Computed values

With r2SCAN+U, we obtain for Fe₂MoO₆ (Cc) a largest local moment of 3.77 Bohr magnetons, a μ_0M of 0.00 T and an energy advantage of parallel spin alignment over the best alternative arrangement of -212 meV per magnetic atom. Calculations on NbVTe₄ (P-3m1) with r2SCAN (remark: the magnetic order is undecided) yield a largest local moment of 1.62 Bohr magnetons, a μ_0M of 0.12 T, an abs(P(E_F)) of 34 % and an energy advantage of parallel spin alignment over the best alternative arrangement of 8 meV per magnetic atom.